When a Ga dangling bond with two As and one O back-bond near the Al2O3/Ga-terminated GaAs(001) interface (0.8 Å into the GaAs from interface 1, the upper cation-terminated (001) face of GaAs against Al2O3, total charge 0, reaction: Ga• + HF → Ga-F + H) is calculated with r²SCAN (remark: one path at one site in one model; the released atom ends up bonded, not free; the start is hardly a minimum; not checked against measurements), the energy of the initial state relative to the neutral dangling bond alone and HF in the gas is -0.14 eV.

We ran HSE06 on a Si dangling bond (backed by three Si, a centre of the Pb family) near the interface of SiO2 on pseudomorphic Si0.75Ge0.25(110) with the in-plane lattice constant of Si (0.9 Å into the Si0.75Ge0.25 from interface 1, total charge 0, reaction: Si• + HF → Si-F + H) (remark: one path at one site in one model; the released atom ends up bonded, not free; not checked against measurements) and found that its energy of the initial state relative to the neutral dangling bond alone and HF in the gas is 0.11 eV, its energy of the transition state relative to the neutral dangling bond alone and HF in the gas is 1.17 eV, its energy of the final state relative to the neutral dangling bond alone and HF in the gas is 0.02 eV and its reaction energy from separated reactants to separated products is 0.33 eV.

When an In dangling bond with two As and one O back bonds near the interface between HfO2 and In-terminated InAs(001) (0.3 Å into the InAs from interface 1, the upper cation-terminated (001) face of InAs against HfO2, total charge 0, reaction: In• + HF → In-F + H) is calculated with LC-ωPBE (remark: one path at one site in one model; the start was held apart, and is no minimum; the released atom ends up bonded, not free; the path dips below its start; not checked against measurements), the energy of the initial state relative to the neutral dangling bond alone and HF in the gas is -0.04 eV.

When a Ge DB backed by three Ge atoms near the Ge(001)/GeO2 interface (0.9 Å into the Ge from interface 1, total charge 0, reaction: Ge• + HF → Ge-F + H) is calculated with RPBE (remark: one path at one site in one model; may include a change elsewhere in the stack; not checked against measurements), the energy of the initial state relative to the neutral dangling bond alone and HF in the gas is 0.25 eV and the reaction energy from separated reactants to separated products is 2.02 eV.